1. the gas-phase reaction Co(acac)(C4H6) → Co(C4H6) + acac, C4H6: butadiene, acac: acetylacetonato: CCSD(T)//PBE0-D3(BJ) (remark: not checked against measurements; a ground state's spin is unsure; a large T1 diagnostic) ΔH_diss(298 K) of the bond 451.7 kJ/mol
2. the gas-phase reaction NCl2 → NCl + Cl: ωB97M(2)//PBE0-D3(BJ) (remark: not checked against measurements) ΔH_diss(298 K) of the bond 187.0 kJ/mol
3. gas-phase reaction Cr(CO)5(py) → Cr(CO)5 + pyridine, py: pyridine: CCSD(T)//PBE0-D3(BJ) ΔH_diss(298 K) of the bond 150.5 kJ/mol
4. gas-phase reaction GaMe2(OMe) → GaMe2 + OMe: ωB97M(2)//PBE0-D3(BJ) (remark: not checked against measurements) ΔH_diss(298 K) of the bond 403.3 kJ/mol
5. gas-phase reaction PtF → Pt + F: ωB97M-V//PBE0-D3(BJ) (remark: not checked against measurements; spin-orbit coupling is treated only roughly; a ground state's spin is unsure) ΔH_diss(298 K) of the bond 307.4 kJ/mol, Gibbs energy change on reaction at 298 K and 1 bar 277 kJ/mol, Gibbs energy change on reaction at 500 K and 1 bar 256 kJ/mol, Gibbs energy change on reaction at 700 K and 1 bar 234 kJ/mol
6. gas-phase reaction IrCp(CO)2 → IrCp(CO) + CO: PBE0-D3(BJ) (remark: not checked against measurements; a ground state's spin is unsure) ΔH_diss(298 K) of the bond 298.5 kJ/mol, reaction entropy at 298 K and 1 bar 167 J/(mol K)
7. gas-phase reaction AsH2(NMe2) → AsH2 + NMe2: ωB97M(2)//PBE0-D3(BJ) (remark: not checked against measurements) ΔH_diss(298 K) of the bond 234.6 kJ/mol
8. gas-phase reaction ZnCl(OtBu) → Zn(OtBu) + Cl: PBE0-D3(BJ) ΔH_diss(298 K) of the bond 432.4 kJ/mol, reaction entropy at 298 K and 1 bar 133 J/(mol K)
9. the gas-phase reaction Sn(CH2SiMe3)Cl3 → SnCl3 + CH2SiMe3: CCSD(T)//PBE0-D3(BJ) ΔH_diss(298 K) of the bond 300.4 kJ/mol
10. gas-phase reaction Sb(CF3)Cl2 → SbCl2 + CF3: ωB97M(2)//PBE0-D3(BJ) ΔH_diss(298 K) of the bond 223.8 kJ/mol
11. gas-phase reaction BiH2(SH) → BiH2 + SH: CCSD(T)//PBE0-D3(BJ) (remark: not checked against measurements) ΔH_diss(298 K) of the bond 220.7 kJ/mol
12. the gas-phase reaction WCl5(AsH3) → WCl5 + AsH3: PBE0-D3(BJ) (remark: this method missed its lab check; spin-orbit coupling is treated only roughly) ΔH_diss(298 K) of the bond 53.8 kJ/mol, reaction entropy at 298 K and 1 bar 139 J/(mol K)
13. the gas-phase reaction RuH2(PF3)4 → RuH(PF3)4 + H: r²SCAN-D4//PBE0-D3(BJ) (remark: not checked against measurements) ΔH_diss(298 K) of the bond 307.7 kJ/mol
14. gas-phase reaction ScCl2(NHtBu) → ScCl2 + NHtBu: CCSD(T)//PBE0-D3(BJ) (remark: not checked against measurements) ΔH_diss(298 K) of the bond 416.0 kJ/mol
15. gas-phase reaction BH2(NEtMe) → BH(NEtMe) + H: r²SCAN-D4//PBE0-D3(BJ) (remark: not checked against measurements) ΔH_diss(298 K) of the bond 422.1 kJ/mol
16. the gas-phase reaction Si(OSiMe3)4 → Si(OSiMe3)3 + OSiMe3: PBE0-D3(BJ) (remark: not checked against measurements) ΔH_diss(298 K) of the bond 583.9 kJ/mol, reaction entropy at 298 K and 1 bar 194 J/(mol K)
17. gas-phase reaction SbMe2(SMe) → SbMe2 + SMe: ωB97M(2)//PBE0-D3(BJ) (remark: not checked against measurements) ΔH_diss(298 K) of the bond 251.7 kJ/mol
18. the gas-phase reaction PF5 → PF4 + F: ωB97M-V//PBE0-D3(BJ) ΔH_diss(298 K) of the bond 541.9 kJ/mol, Gibbs energy change on reaction at 298 K and 1 bar 494 kJ/mol, Gibbs energy change on reaction at 500 K and 1 bar 461 kJ/mol, Gibbs energy change on reaction at 700 K and 1 bar 428 kJ/mol
19. gas-phase reaction RhCp(cod) → Rh(cod) + Cp, cod: 1,5-cyclooctadiene: CCSD(T)//PBE0-D3(BJ) (remark: not checked against measurements) ΔH_diss(298 K) of the bond 416.5 kJ/mol
20. gas-phase reaction Cr(CO)5(OH2) → Cr(CO)5 + H2O: PBE0-D3(BJ) (remark: this method missed its lab check; a structure keeps a stray imaginary mode) ΔH_diss(298 K) of the bond 72.0 kJ/mol, reaction entropy at 298 K and 1 bar 125 J/(mol K)
21. gas-phase reaction SeH(OiPr) → SeH + OiPr: r²SCAN-D4//PBE0-D3(BJ) (remark: not checked against measurements) ΔH_diss(298 K) of the bond 203.3 kJ/mol
22. gas-phase reaction WOCl4(AsH3) → WOCl4 + AsH3: r²SCAN-D4//PBE0-D3(BJ) (remark: this method missed its lab check) ΔH_diss(298 K) of the bond 26.2 kJ/mol
23. gas-phase reaction Fe(nacnac)2 → Fe(nacnac) + nacnac, nacnac: N,N'-dimethyl-2,4-pentanediiminato: PBE0-D3(BJ) (remark: not checked against measurements; a ground state's spin is unsure) ΔH_diss(298 K) of the bond 445.5 kJ/mol, reaction entropy at 298 K and 1 bar 217 J/(mol K)
24. gas-phase reaction Ge(mmp)2 → Ge(mmp) + mmp, mmp: 1-methoxy-2-methyl-2-propoxo: r²SCAN-D4//PBE0-D3(BJ) (remark: not checked against measurements) ΔH_diss(298 K) of the bond 376.3 kJ/mol
25. gas-phase reaction Ga(dmamp)3 → Ga(dmamp)2 + dmamp, dmamp: 1-dimethylamino-2-methyl-2-propoxo: r²SCAN-D4//PBE0-D3(BJ) (remark: not checked against measurements) ΔH_diss(298 K) of the bond 344.5 kJ/mol
26. gas-phase reaction WCl5(SMe2) → WCl5 + Me2S: CCSD(T)//PBE0-D3(BJ) (remark: spin-orbit coupling is treated only roughly) ΔH_diss(298 K) of the bond 94.0 kJ/mol
27. the gas-phase reaction Sn(NiPr2)4 → Sn(NiPr2)3 + NiPr2: r²SCAN-D4//PBE0-D3(BJ) (remark: not checked against measurements) ΔH_diss(298 K) of the bond 150.4 kJ/mol
28. gas-phase reaction Nb(nPr)F4 → NbF4 + nPr: CCSD(T)//PBE0-D3(BJ) (remark: not checked against measurements) ΔH_diss(298 K) of the bond 226.7 kJ/mol
29. gas-phase reaction GeH3Me → GeH2Me + H: CCSD(T)//PBE0-D3(BJ) ΔH_diss(298 K) of the bond 358.3 kJ/mol
30. gas-phase reaction Zr(NMe2)3(OMe) → Zr(NMe2)2(OMe) + NMe2: r²SCAN-D4//PBE0-D3(BJ) (remark: not checked against measurements) ΔH_diss(298 K) of the bond 337.7 kJ/mol
31. gas-phase reaction Si(OEt)4 → Si(OEt)3 + OEt: ωB97M-V//PBE0-D3(BJ) (remark: not checked against measurements) ΔH_diss(298 K) of the bond 524.2 kJ/mol, Gibbs energy change on reaction at 298 K and 1 bar 456 kJ/mol, Gibbs energy change on reaction at 500 K and 1 bar 408 kJ/mol, Gibbs energy change on reaction at 700 K and 1 bar 360 kJ/mol
32. the gas-phase reaction SiMe3(O2CH) → SiMe3 + O2CH: PBE0-D3(BJ) (remark: not checked against measurements) ΔH_diss(298 K) of the bond 488.0 kJ/mol, reaction entropy at 298 K and 1 bar 175 J/(mol K)